DFT results

Calculations on Ra2AgIO6 (Fm-3m) with r²SCAN yield a ΔHf of -1.60 eV/atom.

Calculations on SrBi6V4O20 (P-1, No. 2) with GW (G0W0@r2SCAN) yield a computed direct band gap of 4.62 eV, a spectral weight of the quasiparticle peak at the VBM of 0.76, a quasi-particle pole strength at the conduction band bottom of 0.75, a computed electronic band gap Eg with SOC included of 4.37 eV and a computed spin-orbit-corrected direct band-gap energy of 4.45 eV.